{"compound": "trigonal KCaScCl6", "space_group": "P-31c", "method": "r2SCAN+rVV10", "shear modulus [GPa]": 7.9, "Young's modulus [GPa]": 20.8, "Poisson ratio": 0.32, "density [g/cm³]": 2.15, "hydrostatic bulk modulus [GPa]": 16.3, "universal anisotropy index": 2.0}
{"compound": "Mg2GeS4", "space_group": "I-42m", "method": "DFT-r2SCAN", "shear modulus [GPa]": 14.9, "Young's modulus [GPa]": 39.3, "Poisson ratio": 0.32, "density [g/cm³]": 2.46, "hydrostatic bulk modulus [GPa]": 36.1, "universal anisotropy index": 1.8}
{"compound": "orthorhombic Sc7Ru2Te2", "space_group": "Imm2", "method": "DFT-r2SCAN", "shear modulus [GPa]": 38.2, "Young's modulus [GPa]": 98.9, "Poisson ratio": 0.30, "density [g/cm³]": 5.30, "hydrostatic bulk modulus [GPa]": 80.2, "universal anisotropy index": 0.18}
{"compound": "tetragonal MgHfPd6", "space_group": "P4/mmm", "method": "DFT-r2SCAN", "shear modulus [GPa]": 59.8, "Young's modulus [GPa]": 160, "Poisson ratio": 0.34, "density [g/cm³]": 11.2, "hydrostatic bulk modulus [GPa]": 162, "universal anisotropy index": 1.5}
{"compound": "Sr2PtZn2", "space_group": "C2/m", "method": "DFT-r2SCAN", "shear modulus [GPa]": 16.3, "Young's modulus [GPa]": 43.1, "Poisson ratio": 0.32, "density [g/cm³]": 6.28, "hydrostatic bulk modulus [GPa]": 38.6, "universal anisotropy index": 0.39}
{"compound": "Ti5NiIr4", "space_group": "P4/mmm", "method": "DFT-r2SCAN", "shear modulus [GPa]": 78.9, "Young's modulus [GPa]": 212, "Poisson ratio": 0.35, "density [g/cm³]": 12.2, "hydrostatic bulk modulus [GPa]": 229, "universal anisotropy index": 0.17}
{"compound": "rhombohedral Sn2BiSb2", "space_group": "R-3m", "method": "r2SCAN+rVV10", "shear modulus [GPa]": 25.5, "Young's modulus [GPa]": 66.5, "Poisson ratio": 0.30, "density [g/cm³]": 7.72, "hydrostatic bulk modulus [GPa]": 56.2, "universal anisotropy index": 3.3}
{"compound": "V6PtIn", "space_group": "Pm-3", "method": "DFT-r2SCAN", "shear modulus [GPa]": 83.8, "Young's modulus [GPa]": 212, "Poisson ratio": 0.27, "density [g/cm³]": 8.76, "hydrostatic bulk modulus [GPa]": 152, "universal anisotropy index": 0.38}
{"compound": "rhombohedral Mn2Ti3Sn(PO4)6", "space_group": "R3", "method": "r2SCAN+U", "shear modulus [GPa]": 57.2, "Young's modulus [GPa]": 151, "Poisson ratio": 0.32, "density [g/cm³]": 3.43, "hydrostatic bulk modulus [GPa]": 137, "universal anisotropy index": 0.08}
{"compound": "fcc ScH3", "method": "DFT-r2SCAN", "shear modulus [GPa]": 44.3, "Young's modulus [GPa]": 118, "Poisson ratio": 0.33, "density [g/cm³]": 2.98, "hydrostatic bulk modulus [GPa]": 117, "universal anisotropy index": 6.8, "lab value": "ScH3 (hexagonal (hcp metal sublattice)): bulk modulus 103 GPa (pressure derivative 2.6, equation of state fit)"}
{"compound": "SrY2F8", "space_group": "P4/mmm", "method": "DFT-r2SCAN", "shear modulus [GPa]": 40.2, "Young's modulus [GPa]": 102, "Poisson ratio": 0.27, "density [g/cm³]": 4.09, "hydrostatic bulk modulus [GPa]": 70.4, "universal anisotropy index": 0.37}
{"compound": "rhombohedral BaPdAg2In4", "space_group": "R-3m", "method": "DFT-r2SCAN", "shear modulus [GPa]": 20.7, "Young's modulus [GPa]": 55.3, "Poisson ratio": 0.33, "density [g/cm³]": 7.73, "hydrostatic bulk modulus [GPa]": 53.4, "universal anisotropy index": 2.7}
{"compound": "CsAuPSe2S", "space_group": "C2/m", "method": "r2SCAN+rVV10", "shear modulus [GPa]": 9.2, "Young's modulus [GPa]": 23.6, "Poisson ratio": 0.28, "density [g/cm³]": 5.27, "hydrostatic bulk modulus [GPa]": 16.8, "universal anisotropy index": 4.8}
{"compound": "orthorhombic Sr2MnN3", "space_group": "Cmce", "method": "DFT-r2SCAN", "shear modulus [GPa]": 49.1, "Young's modulus [GPa]": 126, "Poisson ratio": 0.28, "density [g/cm³]": 4.87, "hydrostatic bulk modulus [GPa]": 95.5, "universal anisotropy index": 0.65}
{"compound": "Li2In2SiSe6", "space_group": "Cc", "method": "r2SCAN+rVV10", "shear modulus [GPa]": 16.8, "Young's modulus [GPa]": 42.1, "Poisson ratio": 0.25, "density [g/cm³]": 4.47, "hydrostatic bulk modulus [GPa]": 27.9, "universal anisotropy index": 0.30, "lab value": "density 4.489 g/cm³ (monoclinic, from X-ray cell)"}
{"compound": "hexagonal Er5NiPb3", "space_group": "P63/mcm", "method": "DFT-r2SCAN", "shear modulus [GPa]": 37.8, "Young's modulus [GPa]": 95.4, "Poisson ratio": 0.26, "density [g/cm³]": 10.8, "hydrostatic bulk modulus [GPa]": 64.8, "universal anisotropy index": 0.13}